First-principles data

r²SCAN run on Pt7Tm (Fm-3m) finished: G = 64 GPa, modulus of elasticity = 175 GPa
r²SCAN run on ZnMgGe (Pnma) finished: G = 28 GPa, modulus of elasticity = 75 GPa
PBEsol run on Cu2Pt3Sr (P6/mmm) finished: G = 70 GPa, modulus of elasticity = 183 GPa
r2SCAN+rVV10 run on Pt3YGe (P4mm) finished: G = 56 GPa, modulus of elasticity = 147 GPa
r²SCAN run on Sc3P2Te (P6_3/mmc) finished: G = 63 GPa, modulus of elasticity = 153 GPa
r2SCAN+rVV10 run on Cu2SrGeS4 (P3_221) finished: G = 34 GPa, modulus of elasticity = 87 GPa
LDA run on Zr2AsTe2 (R-3m) finished: G = 34 GPa, modulus of elasticity = 84 GPa
r²SCAN run on Ga4Ni9Mn3 (P4/mmm) finished: G = 69 GPa, modulus of elasticity = 184 GPa